Computed values

When MnPd7Sb2As2 (space group I4/mmm) is calculated with r2SCAN, the plasma frequency is 4.34 eV, the rms Fermi velocity is 6.18 ×10⁵ m/s, the resistivity times mean free path is 17.5 ×10⁻¹⁶ Ω m², the lowest plasma frequency is 3.03 eV, the highest plasma frequency is 4.86 eV and the resistivity times mean free path along best axis is 14.2 ×10⁻¹⁶ Ω m².
We ran r2SCAN+rVV10 on TlMnGaSe3 (space group P2_1/m) and found that its sizes of spin moments (with spin-orbit coupling, Mn) is 4.22 μB.
When C15H10BrFO3S (space group P-1) is calculated with r2SCAN+rVV10, the mean Bader basin volume (C) is 10.1 Å³, the mean Bader basin volume (H) is 6.1 Å³, the mean Bader basin volume (O) is 16.7 Å³, the mean Bader basin volume (S) is 6.7 Å³, the mean Bader basin volume (Br) is 35.8 Å³ and the mean Bader basin volume (F) is 15.9 Å³.
We ran r2SCAN + spin-orbit coupling on SrBi2HfO6 (space group R3) and found that its r2SCAN gap with the coupling is 2.83 eV.
When C8H12BrN3O3S (space group P21) is calculated with HSE06, the calculated least direct gap is 3.93 eV and the calculated band gap with spin-orbit coupling is 3.88 eV.
We ran r2SCAN+rVV10 on C8H16N2O2S2 (space group P2_1/c) and found that its field gradient Vzz (O) is -15.3 ×10²¹ V/m², its field gradient's asymmetry (O) is 0.97, its quadrupole coupling size (O) is 9.50 MHz, its highest NQR line (O) is 2.53 MHz, its field gradient Vzz (N) is -5.18 ×10²¹ V/m² and its field gradient's asymmetry (N) is 0.42.
When Sr12MgZn5 (space group Immm) is calculated with r2SCAN, the calculated band gap is 0.00 eV.
We ran r2SCAN shifted to the HSE06 gap on Ba2LaF7 (space group Cm) and found that its refractive index at long wavelengths is 1.54, its electronic permittivity is 2.38, its refractive index at 589 nm is 1.55, its birefringence at long wavelengths is 0.007, its birefringence at 589 nm is 0.008 and its Abbe number is 97.
When TiV3Se8 (space group R-3m) is calculated with r2SCAN+rVV10, the energy of formation is -0.95 eV/atom.
When the 119Sn Mössbauer spectrum of SrRh3Sn2 (space group P6/mmm) is calculated with r2SCAN, the isomer shift against CaSnO3 or SnO2 (Sn) is 1.65 mm/s, the quadrupole splitting (Sn) is 1.23 mm/s, the field gradient Vzz (Sn) is -14.9 ×10²¹ V/m² and the field gradient's asymmetry (Sn) is 0.00.
We ran r2SCAN on Au5AlSn2 (space group C2/m) and found that its absorption of a small sphere in water (400 to 700 nm) is 13 μm²/μm³ and its absorption of a small sphere in water (700 to 1350 nm) is 2.3 μm²/μm³.
When TiTa2C2 (space group C2/c) is calculated with r2SCAN, the mean Bader charge (Ti) is 1.53 e, the mean Bader charge (Ta) is 1.30 e and the mean Bader charge (C) is -2.07 e.
When Ca2Pt5Ga4 (space group Fmmm) is calculated with r2SCAN, the quadrupole coupling size (Ga) is 40.2 MHz and the highest NQR line (Ga) is 21.3 MHz.
When BaMg2Zr2O7 (space group I4/mmm) is calculated with r2SCAN, the distance to the next valence band is 0.00 eV.
We ran r2SCAN on Ca4PdZn (space group P4/mmm) and found that its colour CIELAB (L*) is 87, its colour CIELAB (a*) is -7, its colour CIELAB (b*) is 19 and its colour CIELAB (C*) is 20.
When Ba6PdPtAu2 (space group R3) is calculated with r2SCAN, the states at the Fermi level is 0.47 per eV per atom.
We ran r2SCAN+rVV10 on C16H12ClNOS (space group P-1) and found that its nearest neighbours (H–N) is 1.03 Å, its nearest neighbours (C–H) is 1.08 Å, its nearest neighbours (C–O) is 1.24 Å, its nearest neighbours (C–C) is 1.34 Å, its nearest neighbours (C–Cl) is 1.75 Å and its nearest neighbours (C–S) is 1.75 Å.
When PO2 (space group P2_1/m) is calculated with r2SCAN+rVV10, the nearest neighbours (P–O) is 1.50 Å.
We ran r2SCAN+rVV10 on Bi2ZnTiO6 (space group P4mm) and found that its mean Bader charge (Bi) is 1.93 e, its mean Bader charge (Zn) is 1.32 e, its mean Bader charge (Ti) is 2.27 e and its mean Bader charge (O) is -1.24 e.
When HfFeAs (space group Pnma) is calculated with r2SCAN, the energy of formation is -0.66 eV/atom.
We ran r2SCAN on Hf2ZrIr2In3 (space group Amm2) and found that its quadrupole coupling size (Zr) is 44.9 MHz and its highest NQR line (Zr) is 13.3 MHz.
We ran HSE06 on Hf2TiNi4Sb4 (space group I-42m) and found that its calculated least direct gap is 1.08 eV, its calculated band gap with spin-orbit coupling is 0.72 eV and its calculated least direct gap with spin-orbit coupling is 1.08 eV.
When C26H40P2 (space group P-1) is calculated with r2SCAN+rVV10, the shear modulus is 5.0 GPa, the Young's modulus is 12.9 GPa, the Poisson ratio is 0.30, the density is 1.18 g/cm³, the hydrostatic bulk modulus is 10.6 GPa and the universal anisotropy index is 1.4.
We ran r2SCAN on Am(HF)(BF4)2F (space group P2_1/m) and found that its nearest neighbours (H–F) is 0.96 Å, its nearest neighbours (B–F) is 1.35 Å and its nearest neighbours (Am–F) is 2.24 Å.